Computed values

| Formula | Case | Method | Remark | Result |
|---|---|---|---|---|
| water-induced In–O bond scission in aqueous InF2(H2O)-OIn(OH)2(H2O) (a molecular model of In2O3) | 3 further explicit waters, in pure water, hydrolysis | ωB97M-V/SMD//B3LYP-D4 | this method missed its lab check; the change with temperature is unreliable; the metal has fewer neighbors than in many solids, so may react far more easily than its film; the metal may hold too few waters; ωB97M-V's barriers on metals are below measured ones; forms with a further bridge, which can be much lower, were left out | ΔG‡(80 °C, largest rise from reactants or any earlier minimum) 53.4 kJ/mol; log10(k_Eyring/s⁻¹) per bond at 80 °C in pure water 5.0; ΔG‡(160 °C, largest rise from reactants or any earlier minimum) 54.9 kJ/mol; log10(k_Eyring/s⁻¹) per bond at 160 °C in pure water 6.3 |
| the aqueous cleavage of the In-P bond of In(OH)2(H2O)-PH2 (a cluster model of InP) by water | 4 further explicit waters, in pure water, hydrolysis | ωB97M-V/SMD//B3LYP-D4 | this method missed its lab check; the change with temperature is unreliable; rough, as its top isn't a saddle; the metal has fewer neighbors than in many solids, so may react far more easily than its film; the metal may hold too few waters; ωB97M-V's barriers on metals are below measured ones | ΔG‡(80 °C, largest rise from reactants or any earlier minimum) 117.2 kJ/mol; log10(k_Eyring/s⁻¹) per bond at 80 °C in pure water -4.5; ΔG‡(160 °C, largest rise from reactants or any earlier minimum) 132.4 kJ/mol; log10(k_Eyring/s⁻¹) per bond at 160 °C in pure water -3.0 |
| the aqueous cleavage of the Zr-N bond of Zr(OH)3-NH2 (a cluster model of the oxidised surface of a nitride of Zr) by HF2⁻ | 3 further explicit waters, etchant at 1 mol/L, a path on which the metal first binds the new group | ωB97M-V/SMD//B3LYP-D4 | this method missed its lab check; the change with temperature is unreliable; the metal has fewer neighbors than in many solids, so may react far more easily than its film; the metal may hold too few waters; ωB97M-V's barriers on metals are below measured ones | ΔG‡(80 °C, largest rise from reactants or any earlier minimum) 44.7 kJ/mol; log10 k (Eyring, per bond, k in s⁻¹, 80 °C, 1 M etchant) 6.3 |
| aqueous cleavage of the Si-O bond of Si((CH2)3NH2)(OH)2-OSiH3 (a cluster model of a low-k film or a silane's monolayer) by water | 3 further explicit waters, in pure water, associative path | ωB97M-V/SMD//B3LYP-D4 | this method missed its lab check; the change with temperature is unreliable | ΔG‡(80 °C, largest rise from reactants or any earlier minimum) 74.5 kJ/mol; log10(k_Eyring/s⁻¹) per bond at 80 °C in pure water 1.9; ΔG‡(160 °C, largest rise from reactants or any earlier minimum) 88.9 kJ/mol; log10(k_Eyring/s⁻¹) per bond at 160 °C in pure water 2.2 |
| aqueous cleavage of the Si-O bond of Si(OH)-O at a corner of the cage Si4O6, whose other corners bear H (a cluster model of SiO2) by acid hydrolysis with H3O⁺ | 3 further explicit waters, etchant at 1 mol/L, associative path | ωB97M-V/SMD//B3LYP-D4 | this method missed its lab check; the change with temperature is unreliable; probably too high, as the hydronium must stay beside the bond | ΔG‡(80 °C, largest rise from reactants or any earlier minimum) 78.8 kJ/mol; log10 k (Eyring, per bond, k in s⁻¹, 80 °C, 1 M etchant) 1.2; ΔG‡(160 °C, largest rise from reactants or any earlier minimum) 94.6 kJ/mol; log10 k (Eyring, per bond, k in s⁻¹, 160 °C, 1 M etchant) 1.6 |
| Si-Si cleavage by F⁻(aq) in SiGe modeled as the SiH2(OH)-Si(SiH3)2GeH3 cluster | 3 further explicit waters, etchant at 1 mol/L, associative path | ωB97M-V/SMD//B3LYP-D4 | this method missed its lab check; the change with temperature is unreliable | ΔG‡(80 °C, largest rise from reactants or any earlier minimum) 44.5 kJ/mol; log10 k (Eyring, per bond, k in s⁻¹, 80 °C, 1 M etchant) 6.3 |
| aqueous-phase scission of the indium–arsenic bond in In(OH)2(H2O)-AsH2 (a molecular model for InAs) by the OH⁻ ion | 3 further explicit waters, etchant at 1 mol/L, hydrolysis | ωB97M-V/SMD//B3LYP-D4 | this method missed its lab check; the change with temperature is unreliable; the metal has fewer neighbors than in many solids, so may react far more easily than its film; the metal may hold too few waters; ωB97M-V's barriers on metals are below measured ones | ΔG‡(80 °C, largest rise from reactants or any earlier minimum) 110.9 kJ/mol; log10 k (Eyring, per bond, k in s⁻¹, 80 °C, 1 M etchant) -3.5 |
| the aqueous cleavage of the Si-O bond of Si(OSi(OH)3)(OH)2-OSi(OH)3 (a cluster model of SiO2) by acid hydrolysis with H3O⁺ | 3 further explicit waters, etchant at 1 mol/L, associative path | ωB97M-V/SMD//B3LYP-D4 | this method missed its lab check; the change with temperature is unreliable; probably too high, as the hydronium must stay beside the bond | ΔG‡(80 °C, largest rise from reactants or any earlier minimum) 94.8 kJ/mol; log10 k (Eyring, per bond, k in s⁻¹, 80 °C, 1 M etchant) -1.2; ΔG‡(160 °C, largest rise from reactants or any earlier minimum) 112.0 kJ/mol; log10 k (Eyring, per bond, k in s⁻¹, 160 °C, 1 M etchant) -0.6 |
| Si-N cleavage reaction in the SiN_x wet etch by aqueous H3PO4 (model cluster Si(OH)3-NHSiF3) | 3 further explicit waters, etchant at 1 mol/L, associative path | ωB97M-V/SMD//B3LYP-D4 | this method missed its lab check; the change with temperature is unreliable; ωB97M-V's Si-N barriers are far below those from measured etch rates | ΔG‡(80 °C, largest rise from reactants or any earlier minimum) 82.3 kJ/mol; log10 k (Eyring, per bond, k in s⁻¹, 80 °C, 1 M etchant) 0.7; ΔG‡(160 °C, largest rise from reactants or any earlier minimum) 100.6 kJ/mol; log10 k (Eyring, per bond, k in s⁻¹, 160 °C, 1 M etchant) 0.8 |
| the aqueous cleavage of the Si-N bond of Si(NH2)2(OH)-NHSiH3 (a cluster model of silicon nitride) by acid hydrolysis with H3O⁺ | 3 further explicit waters, etchant at 1 mol/L, associative path | ωB97M-V/SMD//B3LYP-D4 | this method missed its lab check; the change with temperature is unreliable; probably overstates the barrier, as another protonated group would leave first; ωB97M-V's Si-N barriers are far below those from measured etch rates | ΔG‡(80 °C, largest rise from reactants or any earlier minimum) 62.3 kJ/mol; log10 k (Eyring, per bond, k in s⁻¹, 80 °C, 1 M etchant) 3.7; ΔG‡(160 °C, largest rise from reactants or any earlier minimum) 64.9 kJ/mol; log10 k (Eyring, per bond, k in s⁻¹, 160 °C, 1 M etchant) 5.1 |
| F⁻-mediated splitting of Sn(OH)3-OSn(OH)3 (SnO2 model cluster) at its Sn–O bond under aqueous conditions | 1 further explicit water, etchant at 1 mol/L, a path on which the metal first binds the new group | ωB97M-V/SMD//B3LYP-D4 | this method missed its lab check; the change with temperature is unreliable; the metal has fewer neighbors than in many solids, so may react far more easily than its film; the metal may hold too few waters; with so few waters the separated reactants lie too high, so the etchant seems too reactive; ωB97M-V's barriers on metals are below measured ones; forms with a further bridge, which can be much lower, were left out | ΔG‡(80 °C, largest rise from reactants or any earlier minimum) 71.7 kJ/mol; log10 k (Eyring, per bond, k in s⁻¹, 80 °C, 1 M etchant) 2.3 |
| the aqueous cleavage of the Si-O bond of SiF3-OSi(OH)3 (a cluster model of SiO2) by water (helped by H2SO4) | 3 further explicit waters, etchant at 1 mol/L, its parts already together, associative path | ωB97M-V/SMD//B3LYP-D4 | this method missed its lab check; the change with temperature is unreliable | ΔG‡(80 °C, largest rise from reactants or any earlier minimum) 57.8 kJ/mol; log10 k (Eyring, per bond, k in s⁻¹, 80 °C, 1 M preassociated etchant) 4.3; ΔG‡(160 °C, largest rise from reactants or any earlier minimum) 74.4 kJ/mol; log10 k (Eyring, per bond, k in s⁻¹, 160 °C, 1 M preassociated etchant) 4.0 |
| aqueous-phase scission of the germanium–silicon bond in GeH(GeH3)(SiH3)-SiH3 (a molecular model for SiGe) by the OH⁻ ion | 3 further explicit waters, etchant at 1 mol/L, direct path with no adduct | ωB97M-V/SMD//B3LYP-D4 | this method missed its lab check; the change with temperature is unreliable; ωB97M-V's barriers for Ge and SiGe are far above those from measured etch rates | ΔG‡(80 °C, largest rise from reactants or any earlier minimum) 136.8 kJ/mol; log10 k (Eyring, per bond, k in s⁻¹, 80 °C, 1 M etchant) -7.4 |
| aqueous reaction in which a water molecule, assisted by HF, cleaves the Si-Cl bond of SiCl3-Cl | 3 further explicit waters, etchant at 1 mol/L, associative path | ωB97M-V/SMD//B3LYP-D4 | this method missed its lab check; the change with temperature is unreliable | ΔG‡(80 °C, largest rise from reactants or any earlier minimum) 64.1 kJ/mol; log10 k (Eyring, per bond, k in s⁻¹, 80 °C, 1 M etchant) 3.4 |
| the aqueous cleavage of the Ge-Ge bond of Ge(GeH3)(OH)2-GeH3 (a cluster model of germanium) by HF with H3O⁺ | 3 further explicit waters, etchant at 1 mol/L, its parts already together, associative path | ωB97M-V/SMD//B3LYP-D4 | this method missed its lab check; the change with temperature is unreliable; ωB97M-V's barriers for Ge and SiGe are far above those from measured etch rates | Gibbs free energy barrier at 80 °C (largest rise from the reactants or any preceding minimum, including off-path minima) 151.7 kJ/mol; log10 k (Eyring, per bond, k in s⁻¹, 80 °C, 1 M preassociated etchant) -9.6 |
| aqueous cleavage of the Si-Si bond of SiH2(OH)-SiH2BH3⁻ (a cluster model of boron-doped silicon) by water | 3 further explicit waters, in pure water, direct path with no adduct | ωB97M-V/SMD//B3LYP-D4 | this method missed its lab check; the change with temperature is unreliable | ΔG‡(80 °C, largest rise from reactants or any earlier minimum) 187.3 kJ/mol; log10(k_Eyring/s⁻¹) per bond at 80 °C in pure water -14.8; ΔG‡(160 °C, largest rise from reactants or any earlier minimum) 203.0 kJ/mol; log10(k_Eyring/s⁻¹) per bond at 160 °C in pure water -11.5 |
| aqueous cleavage of the Sn-O bond of Sn(OH)3-OSn(OH)2CH3 (a cluster model of a tin-oxo resist) by HF2⁻ | 3 further explicit waters, etchant at 1 mol/L, a path on which the metal first binds the new group | ωB97M-V/SMD//B3LYP-D4 | this method missed its lab check; the change with temperature is unreliable; another path, with a much lower barrier, may be taken instead; the metal has fewer neighbors than in many solids, so may react far more easily than its film; the metal may hold too few waters; ωB97M-V's barriers on metals are below measured ones; forms with a further bridge, which can be much lower, were left out | ΔG‡(80 °C, largest rise from reactants or any earlier minimum) 36.3 kJ/mol; log10 k (Eyring, per bond, k in s⁻¹, 80 °C, 1 M etchant) 7.5 |
| aqueous-phase scission of the silicon–germanium bond in SiH2(GeH3)-GeH3 (a molecular model for SiGe) by the H2F3⁻ ion | 3 further explicit waters, etchant at 1 mol/L, associative path | ωB97M-V/SMD//B3LYP-D4 | this method missed its lab check; the change with temperature is unreliable; ωB97M-V's barriers for Ge and SiGe are far above those from measured etch rates | ΔG‡(80 °C, largest rise from reactants or any earlier minimum) 99.2 kJ/mol; log10 k (Eyring, per bond, k in s⁻¹, 80 °C, 1 M etchant) -1.8 |
| the aqueous cleavage of the Si-O bond of Si(OH)3-OB(OH)2 (a cluster model of borosilicate glass) by acid hydrolysis with H3O⁺ | 3 further explicit waters, etchant at 1 mol/L, associative path | ωB97M-V/SMD//B3LYP-D4 | this method missed its lab check; the change with temperature is unreliable; probably too high, as the hydronium must stay beside the bond | ΔG‡(80 °C, largest rise from reactants or any earlier minimum) 94.7 kJ/mol; log10 k (Eyring, per bond, k in s⁻¹, 80 °C, 1 M etchant) -1.1; ΔG‡(160 °C, largest rise from reactants or any earlier minimum) 112.3 kJ/mol; log10 k (Eyring, per bond, k in s⁻¹, 160 °C, 1 M etchant) -0.6 |
| the aqueous cleavage of the Hf-N bond of Hf(NH2)3-NHHf(NH2)3 (a cluster model of a nitrogen-rich nitride of Hf) by water | 3 further explicit waters, in pure water, hydrolysis | ωB97M-V/SMD//B3LYP-D4 | this method missed its lab check; the change with temperature is unreliable; the metal has fewer neighbors than in many solids, so may react far more easily than its film; the metal may hold too few waters; ωB97M-V's barriers on metals are below measured ones; forms with a further bridge, which can be much lower, were left out | ΔG‡(80 °C, largest rise from reactants or any earlier minimum) 55.6 kJ/mol; log10(k_Eyring/s⁻¹) per bond at 80 °C in pure water 4.6; ΔG‡(160 °C, largest rise from reactants or any earlier minimum) 57.0 kJ/mol; log10(k_Eyring/s⁻¹) per bond at 160 °C in pure water 6.1 |
| aqueous reaction Si(NH2)2(OH)-N(SiH3)2 + F⁻ (Si–N cleavage, SiN_x cluster model) | 3 further explicit waters, etchant at 1 mol/L, associative path | ωB97M-V/SMD//B3LYP-D4 | this method missed its lab check; the change with temperature is unreliable; ωB97M-V's Si-N barriers are far below those from measured etch rates | ΔG‡(80 °C, largest rise from reactants or any earlier minimum) 98.8 kJ/mol; log10 k (Eyring, per bond, k in s⁻¹, 80 °C, 1 M etchant) -1.7 |
| the aqueous cleavage of the W-O bond of WO2(OH)-OWO2OH (a cluster model of WO3) by OH⁻ | no further explicit waters, etchant at 1 mol/L, hydrolysis | ωB97M-V/SMD//B3LYP-D4 | this method missed its lab check; the change with temperature is unreliable; the metal has fewer neighbors than in many solids, so may react far more easily than its film; the metal may hold too few waters; with so few waters the separated reactants lie too high, so the etchant seems too reactive; ωB97M-V's barriers on metals are below measured ones; forms with a further bridge, which can be much lower, were left out | ΔG‡(80 °C, largest rise from reactants or any earlier minimum) 17.3 kJ/mol; log10 k (Eyring, per bond, k in s⁻¹, 80 °C, 1 M etchant) 10.3 |
| the aqueous cleavage of the Ga-P bond of Ga(OH)2(H2O)-PH2 (a cluster model of GaP) by HF | 1 further explicit water, etchant at 1 mol/L, a path on which the metal first binds the new group | ωB97M-V/SMD//B3LYP-D4 | this method missed its lab check; the change with temperature is unreliable; the metal has fewer neighbors than in many solids, so may react far more easily than its film; the metal may hold too few waters; ωB97M-V's barriers on metals are below measured ones | ΔG‡(80 °C, largest rise from reactants or any earlier minimum) 70.5 kJ/mol; log10 k (Eyring, per bond, k in s⁻¹, 80 °C, 1 M etchant) 2.4 |
| the aqueous oxidation of the Si-H bond of Si(SiH3)(NH2)(OH)-H (a cluster model of silicon with nitrogen) by peracetic acid | 3 further explicit waters, etchant at 1 mol/L, multistep oxidation | ωB97M-V/SMD//B3LYP-D4 | this method missed its lab check; the change with temperature is unreliable; probably overstates the barrier, as another protonated group would leave first | ΔG‡(80 °C, largest rise from reactants or any earlier minimum) 57.1 kJ/mol; log10 k (Eyring, per bond, k in s⁻¹, 80 °C, 1 M etchant) 4.4 |
| cleavage of the Si–C bond in Si(OH)F2-CH2SiH3 (model cluster for SiC or SiCO) by aqueous OH⁻ | 3 further explicit waters, etchant at 1 mol/L, associative path | ωB97M-V/SMD//B3LYP-D4 | this method missed its lab check; the change with temperature is unreliable | ΔG‡(80 °C, largest rise from reactants or any earlier minimum) 127.4 kJ/mol; log10 k (Eyring, per bond, k in s⁻¹, 80 °C, 1 M etchant) -6.0 |
| Si–Si bond oxidation in Si(SiH3)2F-SiH3 (Si cluster model) by aqueous HO2⁻ | 3 further explicit waters, etchant at 1 mol/L, multistep oxidation | ωB97M-V/SMD//B3LYP-D4 | this method missed its lab check; the change with temperature is unreliable; rough, as its top isn't a saddle | Gibbs free energy barrier at 80 °C (largest rise from the reactants or any preceding minimum, including off-path minima) 29.9 kJ/mol; log10 k (Eyring, per bond, k in s⁻¹, 80 °C, 1 M etchant) 8.4 |
| the aqueous cleavage of the B-O bond of B(OH)F-OSi(OH)3 (a cluster model of borosilicate glass) by acid hydrolysis with H3O⁺ | 3 further explicit waters, etchant at 1 mol/L, associative path | ωB97M-V/SMD//B3LYP-D4 | this method missed its lab check; the change with temperature is unreliable; probably too high, as the hydronium must stay beside the bond | ΔG‡(80 °C, largest rise from reactants or any earlier minimum) 70.9 kJ/mol; log10 k (Eyring, per bond, k in s⁻¹, 80 °C, 1 M etchant) 2.4; ΔG‡(160 °C, largest rise from reactants or any earlier minimum) 88.8 kJ/mol; log10 k (Eyring, per bond, k in s⁻¹, 160 °C, 1 M etchant) 2.2 |
| the aqueous cleavage of the Ge-Cl bond of Ge(OH)3-Cl by H3PO4 | 3 further explicit waters, etchant at 1 mol/L, associative path | ωB97M-V/SMD//B3LYP-D4 | this method missed its lab check; the change with temperature is unreliable | ΔG‡(80 °C, largest rise from reactants or any earlier minimum) 39.7 kJ/mol; log10 k (Eyring, per bond, k in s⁻¹, 80 °C, 1 M etchant) 7.0; ΔG‡(160 °C, largest rise from reactants or any earlier minimum) 58.3 kJ/mol; log10 k (Eyring, per bond, k in s⁻¹, 160 °C, 1 M etchant) 5.9 |
| oxidative attack by aqueous H2O2 on the Ge–H bond of the Ge model cluster Ge(GeH3)2F-H | 3 further explicit waters, etchant at 1 mol/L, multistep oxidation | ωB97M-V/SMD//B3LYP-D4 | this method missed its lab check; the change with temperature is unreliable; probably too high, as this functional overestimates saddles with a long O-O bond; ωB97M-V's barriers for Ge and SiGe are far above those from measured etch rates | ΔG‡(80 °C, largest rise from reactants or any earlier minimum) 154.7 kJ/mol; log10 k (Eyring, per bond, k in s⁻¹, 80 °C, 1 M etchant) -10.0 |
| HF/H3O⁺-mediated cleavage of the Hf–N bond in aqueous solution (oxidised hafnium nitride surface modelled as a Hf(OH)3-NH2 cluster) | 3 further explicit waters, etchant at 1 mol/L, its parts already together, a path on which the metal first binds the new group | ωB97M-V/SMD//B3LYP-D4 | this method missed its lab check; the change with temperature is unreliable; the metal has fewer neighbors than in many solids, so may react far more easily than its film; the metal may hold too few waters; ωB97M-V's barriers on metals are below measured ones | ΔG‡(80 °C, largest rise from reactants or any earlier minimum) 57.3 kJ/mol; log10 k (Eyring, per bond, k in s⁻¹, 80 °C, 1 M preassociated etchant) 4.4 |
| Si–Si bond oxidation in Si(SiH3)2(OH)-SiH3 (Si cluster model) by aqueous HO2⁻ | 1 further explicit water, etchant at 1 mol/L, multistep oxidation | ωB97M-V/SMD//B3LYP-D4 | this method missed its lab check; the change with temperature is unreliable; with so few waters the separated reactants lie too high, so the etchant seems too reactive | ΔG‡(80 °C, largest rise from reactants or any earlier minimum) 24.0 kJ/mol; log10 k (Eyring, per bond, k in s⁻¹, 80 °C, 1 M etchant) 9.3 |
| Si-N cleavage reaction in the SiN_x wet etch by aqueous HF (model cluster Si(OH)3-NHSi(OH)3) | 3 further explicit waters, etchant at 1 mol/L, associative path | ωB97M-V/SMD//B3LYP-D4 | this method missed its lab check; the change with temperature is unreliable; ωB97M-V's Si-N barriers are far below those from measured etch rates | ΔG‡(80 °C, largest rise from reactants or any earlier minimum) 53.4 kJ/mol; log10 k (Eyring, per bond, k in s⁻¹, 80 °C, 1 M etchant) 5.0 |